Task: estimate the DFT-HSE06 result for tetragonal Y-Nb-Ga compound YNbGa in #129.
Answer: DOS near EF (about ±0.2 eV) 0.319 states/eV per atom

Q: What does DFT-r2SCAN give for orthorhombic Ag-Au compound AgAu in #51?
A: The DOS near EF (about ±0.2 eV) is 0.237 states/eV per atom, the average Fermi velocity is 12.75 10⁵ m/s, the Voigt–Reuss–Hill shear modulus is 30.40 GPa, the E_VRH is 84.43 GPa, the Poisson's ratio from the Hill-averaged bulk and shear moduli is 0.389 and the longitudinal wave velocity of the polycrystalline aggregate is 3.394 km s⁻¹.

Task: estimate the TM result for tetragonal hafnium titanium silicide (HfTiSi) in #129 (uniaxial [110] strain of +1.6%).
Answer: DOS near EF (about ±0.2 eV) 0.813 states/eV per atom, energy difference ΔE with respect to the unstrained lattice 2.934 meV per atom and uniaxial normal stress (compression negative) 3.803 GPa

Q: What does DFT-r2SCAN give for hexagonal Mo-Co-Pt compound Mo₂Co₃Pt in #187?
A: The DOS near EF (about ±0.2 eV) is 0.801 states/eV per atom, the spin polarization near the Fermi level is -18.73 % and the maximum local spin moment is 1.741 μ_B.

Task: estimate the DFT-r2SCAN result for tetragonal Y-Zn compound Y₃Zn in #123.
Answer: DOS near EF (about ±0.2 eV) 1.210 states/eV per atom, average Fermi velocity 2.378 10⁵ m/s, direction-averaged Drude plasma frequency 2.711 eV, unscreened plasma energy in the basal plane 2.866 eV, intraband plasma frequency ωp (E ∥ c) 2.371 eV and (ρλ)_avg over directions 20.17 10⁻¹⁶ Ω m²

Task: estimate the HISS result for cubic ordered Ba₀.₅Sr₀.₅NbO₃ in #225 (at a pressure of 10 GPa).
Answer: DOS near EF (about ±0.2 eV) 0.191 states/eV per atom

Q: What does MS-B86bl give for hcp Mg in #194 (uniaxial [11-20] strain of -1.2%)?
A: The DOS near EF (about ±0.2 eV) is 0.382 states/eV per atom, the average Fermi velocity is 9.169 10⁵ m/s, the direction-averaged Drude plasma frequency is 7.143 eV, the (ρλ)_avg over directions is 10.79 10⁻¹⁶ Ω m², the energy difference ΔE with respect to the unstrained lattice is 0.743 meV per atom and the uniaxial normal stress (compression negative) is -0.711 GPa.

Q: What does DFT-PBEsol give for rhombohedral Au-Sn compound AuSn₂ in #166 (under +0.75% shear between [11-20] and [0001])?
A: The DOS near EF (about ±0.2 eV) is 0.505 states/eV per atom, the average Fermi velocity is 9.479 10⁵ m/s, the energy difference ΔE with respect to the unstrained lattice is 0.068 meV per atom and the σ_shear is 0.093 GPa.

Q: What does DFT-HSE06 give for Nb2Mo2CN3 in P2/m?
A: The DOS near EF (about ±0.2 eV) is 0.194 states/eV per atom.

Task: estimate the HSEsol result for trigonal AsGaIn₂N₂ in #156.
Answer: DOS near EF (about ±0.2 eV) 0.066 states/eV per atom

Task: estimate the DFT-HSE06 result for cubic Hf-Fe compound HfFe₅ in #216 (at a pressure of 7.5 GPa).
Answer: DOS near EF (about ±0.2 eV) 0.173 states/eV per atom, spin polarization near the Fermi level 51.69 % and maximum local spin moment 3.151 μ_B

Task: estimate the DFT-r2SCAN result for tetragonal Ti-Nb-V-Bi compound TiNbVBi in #139 (biaxially strained by +1% in the (100) plane).
Answer: DOS near EF (about ±0.2 eV) 0.707 states/eV per atom, energy difference ΔE with respect to the unstrained lattice 2.503 meV per atom and average in-plane stress (tensile positive) 2.219 GPa

Task: estimate the SOGGA result for rhombohedral molybdenum nitride (Mo₄N₃) in #166.
Answer: DOS near EF (about ±0.2 eV) 0.617 states/eV per atom

Q: What does r2SCAN+rVV10 give for orthorhombic Ni-Ag-Al compound Ni₂AgAl₃ in #65?
A: The DOS near EF (about ±0.2 eV) is 0.292 states/eV per atom.

Q: What does N12-SX give for tetragonal hafnium tin arsenide (Hf₂SnAs₃) in #115?
A: The DOS near EF (about ±0.2 eV) is 0.237 states/eV per atom.

Q: What does DFT (LDA) give for tetragonal ordered Ta₀.₅Nb₀.₅Ni in #123 (with the lattice vectors of TaNbRu₂)?
A: The DOS near EF (about ±0.2 eV) is 1.425 states/eV per atom and the average Fermi velocity is 2.537 10⁵ m/s.

Task: estimate the HSEsol result for hexagonal Ba-Zn-Ga compound BaZnGa in #194.
Answer: DOS near EF (about ±0.2 eV) 0.763 states/eV per atom

Task: estimate the r2SCAN-L result for rhombohedral GeSc₂Se in #166.
Answer: DOS near EF (about ±0.2 eV) 0.169 states/eV per atom and average Fermi velocity 5.209 10⁵ m/s

Q: What does DFT-PBEsol give for cubic Nb-W-Mo compound NbW₂Mo in #225?
A: The DOS near EF (about ±0.2 eV) is 0.437 states/eV per atom, the average Fermi velocity is 7.866 10⁵ m/s, the Voigt–Reuss–Hill shear modulus is 123.6 GPa, the E_VRH is 322.8 GPa, the elastic constant C11 is 479.6 GPa and the elastic constant C12 is 176.0 GPa.

Task: estimate the DFT-r2SCAN result for rhombohedral CSi₄ in #166.
Answer: DOS near EF (about ±0.2 eV) 0.113 states/eV per atom

Q: What does DFT-PBEsol give for cubic ordered Ta₀.₂₅Nb₀.₇₅C in #221?
A: The DOS near EF (about ±0.2 eV) is 0.354 states/eV per atom.

Task: estimate the DFT-HSE06 result for Cu7Ge in Fm-3m (remark: doubtful: the k-mesh, or the interpolation on it, may be too coarse).
Answer: DOS near EF (about ±0.2 eV) 0.234 states/eV per atom

Q: What does DFT-HSE06 give for orthorhombic GeNi in #62?
A: The DOS near EF (about ±0.2 eV) is 0.188 states/eV per atom.

Task: estimate the DFT-PBEsol result for tetragonal Sc-Au-Ag compound ScAuAg in #107.
Answer: DOS near EF (about ±0.2 eV) 0.367 states/eV per atom, average Fermi velocity 5.447 10⁵ m/s, Voigt–Reuss–Hill shear modulus 47.42 GPa, E_VRH 125.8 GPa, elastic constant C11 146.6 GPa and elastic constant C12 119.0 GPa